DFT results

We ran RPBE on a Si dangling bond (backed by two Si and one Ge, a model of the Pb1 centre) near the interface of SiO2 on Si0.75Ge0.25(001) strained to Si (1.0 Å into the Si0.75Ge0.25 from interface 1, total charge 0, reaction: Si• + NH3 → Si-NH2 + H) (remark: one path at one site in one model; the bonds that change differ from those named; the released atom ends up bonded, not free; not checked against measurements) and found that its energy of the initial state relative to the neutral dangling bond alone and NH3 in the gas is 0.72 eV and its energy of the transition state relative to the neutral dangling bond alone and NH3 in the gas is 2.34 eV.

When a Ge_2Si≡Ge• centre near the interface of SiO2 on relaxed Si0.25Ge0.75(001) (0.5 Å into the Si0.25Ge0.75 from interface 2, total charge 0, reaction: Ge• + NH3 → Ge-NH2 + H) is calculated with r²SCAN+rVV10 (remark: one path at one site in one model; the bonds that change differ from those named; the released atom ends up bonded, not free; the reactants have a lower arrangement; not checked against measurements), the energy of the initial state relative to the neutral dangling bond alone and NH3 in the gas is -0.38 eV.